[optB88-vdW//rev-vdW-DF2] the reaction RhO* → Rh* + O* on Rh(211) (remark: this method puts whole depositions too far uphill): reaction energy (each species adsorbed separately) = 0.14 eV
[optB88-vdW//rev-vdW-DF2] c-[C(CHCH3)CHCHCHCHCH]* + O* → c-[C(CHCH2)CHCHCHCHCH]* + OH* on Ru(0001) (remark: not checked against measurements): reaction energy (each species adsorbed separately) = 0.49 eV
[optB88-vdW//rev-vdW-DF2] loss of O from cyclo[CH(O)CHCHCHCHCH](a) to yield C6H6(a) + O(a) on Ir(211) (remark: not checked against measurements): reaction energy (each species adsorbed separately) = -1.11 eV
[r2SCAN+rVV10//rev-vdW-DF2] the reaction CO* → C* + O* on Mo(110) precovered with 12.5 CO per nm², 1.12 nm² cell (remark: not checked against measurements): reaction energy (each species adsorbed separately) = -1.08 eV
[r2SCAN on r2SCAN+rVV10 geometries] amorphous SiO2 (densified), reaction Si-O + HF → Si-F + H-O of one molecule with one Si-O bond, at one 1.65 Å bond picked for a low transition state, with the attacked Si bonded to 4 O, and the leaving O to 2 Si at an angle of 124° to the bond (remark: the same calculation in r2SCAN+rVV10 missed its lab check on reaction energies; the glass is a bond-switching model): reaction energy (from the free gas and the empty glass, negative if favourable) = -0.91 eV
[optB88-vdW//rev-vdW-DF2] surface reaction AlH(ads) → Al(ads) + H(ads) on Al/Co-terminated CoAl(110) (remark: this method puts whole depositions too far uphill): reaction energy (each species adsorbed separately) = -0.16 eV
[r2SCAN+rVV10] pristine Si(001)(2×1), reaction AsH2C(CH3)3(g) → AsHC(CH3)3* + H* (dissociative adsorption) at facing atoms of two dimer rows (bare Si and bare Si), 2.36 nm² cell (remark: not checked against measurements; a state with two lone dangling bonds may have a lower, spin-polarized form): reaction energy (from the separated reactants to the product) = -2.54 eV
[r2SCAN+rVV10//rev-vdW-DF2] BHOH(a) → BH(a) + OH(a) on the tungsten (110) surface (remark: not checked against measurements): reaction energy (each species adsorbed separately) = -0.21 eV
[rev-vdW-DF2] surface dissociation step CHNH* + * → HCN* + H* on Al/Sc-terminated Al3Sc(111) (remark: not checked against measurements): reaction energy (each species adsorbed separately) = 0.17 eV
[r2SCAN+rVV10//rev-vdW-DF2] the reaction Ti(NH2)CpCl3* → Ti(NH2)CpCl2* + Cl* on N/Ti-terminated TiN(100) (remark: this method puts whole depositions too far uphill): reaction energy (each species adsorbed separately) = 0.04 eV
[HSE06-D3(BJ)//r2SCAN+rVV10] hydroxylated anatase TiO2(001), with 4.7 terminal OH per nm², reaction O-H* + (O)2Ti(OiPr)2* → (O)3Ti(OiPr)* + iPrOH (later ligand exchange; following O-H* + Ti(OiPr)4 → O-Ti(OiPr)3* + iPrOH and then O-H* + O-Ti(OiPr)3* → (O)2Ti(OiPr)2* + iPrOH; the grafted Ti is bonded to two O of the surface), 1.28 nm² cell (remark: not checked against measurements): reaction energy (to the separated products, at the best site found) = 1.09 eV
[RPBE//rev-vdW-DF2] reaction C2* → 2 C* on Co/Si-terminated CoSi(100) precovered with 15.4 Si per nm², 1.17 nm² cell (remark: not checked against measurements; the surface itself rearranges): reaction energy (each species adsorbed separately) = -0.63 eV
[RPBE//r2SCAN+rVV10] bare α-Al2O3(0001), ligand transfer O* + Hhfac → O-H* + hfac*, which hands hfac to a top Al atom (originally bonded to 3 O), 1.37 nm² cell (remark: not checked against measurements): reaction energy (from the separated reactants to the product) = -0.45 eV, reaction energy (from the separated reactants to the product, in the surface's lowest form found) = -1.60 eV
[rev-vdW-DF2//r2SCAN+rVV10] amorphous Ta2O5 surface bearing 4.7 OH groups per nm², reaction O-[C4H12NSi]* + Hf(NMe2)4 → O-Hf(NMe2)3* + [C4H12NSi]NMe2 (Hf(NMe2)4 = tetrakis(dimethylamido)hafnium) at a full inhibitor layer of bis(dimethylamino)dimethylsilane (bound by SiMe2(NMe2)2 + H* → SiC4H12N* + C2H7N; 3.1 per nm²), less one molecule per cell,, 1.27 nm² cell (remark: not checked against measurements; one patch of a glass that a learned potential made; other bonds change too; the slab has a lower form): reaction energy (from the separated reactants to the adsorbed products) = 0.44 eV, reaction energy (from the separated reactants to the separated products) = -0.39 eV
[rev-vdW-DF2] reaction N(CH3)2* + NH3* → HN(CH3)2* + NH2* on N-terminated ε-TaN(10-11) (remark: not checked against measurements): reaction energy (each species adsorbed separately) = -0.35 eV
[optB88-vdW//rev-vdW-DF2] the reaction SiI3CH3* → SiI2CH3* + I* on Si-terminated tetragonal WSi2(112) (remark: not checked against measurements): reaction energy (each species adsorbed separately) = -1.56 eV
[rev-vdW-DF2] CH3CCH_ad → CH3CC_ad + H_ad on PtSi (011) (Si-terminated, axes b < a < c) (remark: not checked against measurements): reaction energy (each species adsorbed separately) = 0.51 eV
[r2SCAN+rVV10//rev-vdW-DF2] reaction Ti(CH3NCH2)(N(CH3)2)Cl2* → Ti(N(CH3)2)Cl2* + CH3NCH2* on Si-terminated C54-TiSi2(111) (remark: this method puts whole depositions too far uphill): reaction energy (each species adsorbed separately) = -0.44 eV
[r2SCAN+rVV10] Co (0001), bare, reaction MoO2Cl2 → MoO2Cl* + Cl* at a full inhibitor layer of aniline (bound by aniline → C6H6N* + ½ H2; 2.0 per nm²), 1.47 nm² cell (remark: not checked against measurements; the inhibitors move aside, over an unknown barrier): reaction energy (from the separated reactants to the adsorbed products) = -2.85 eV
[RPBE//rev-vdW-DF2] the reaction Al(CH3)ClF* → AlClF* + CH3* on Al/Ir-terminated IrAl(110) (remark: this method puts whole depositions too far uphill): reaction energy (each species adsorbed separately) = -0.18 eV
[RPBE//rev-vdW-DF2] SiCl3I* -> SiCl2I* + Cl* on RhSi(011) with the MnP structure, Si-terminated, in the b < a < c setting (remark: not checked against measurements): reaction energy (each species adsorbed separately) = -1.16 eV
[RPBE//rev-vdW-DF2] the reaction CF3C(O)CC(O)O* → CF2C(O)CC(O)O* + F* on Cu(111) (remark: not checked against measurements): reaction energy (each species adsorbed separately) = 0.80 eV
[rev-vdW-DF2 on r2SCAN+rVV10 geometries] low-k organosilicate glass (SiCOH) with a 2:3 CH3:Si ratio (Si27C18O45H54 supercell), reaction Si-O + HCl → Si-Cl + H-O of one molecule with one Si-O bond, mean over 3 typical bonds (remark: the same calculation in r2SCAN+rVV10 missed its lab check on reaction energies; the glass is a bond-switching model): reaction energy (from the free gas and the empty glass, negative if favourable) = 0.49 eV
[r2SCAN+rVV10//rev-vdW-DF2] the reaction Ni(dmap)2* → Ni(dmap)* + dmap* on Ni-terminated δ-Ni2Si(100) (axes b < a < c), dmap: 1-dimethylamino-2-propoxide (remark: this method puts whole depositions too far uphill): reaction energy (each species adsorbed separately) = -1.67 eV
[RPBE//rev-vdW-DF2] the reaction CH3CH2CH2CH3* → CH3CH2CH2CH2* + H* on Pt(111) (remark: not checked against measurements): reaction energy (each species adsorbed separately) = 0.14 eV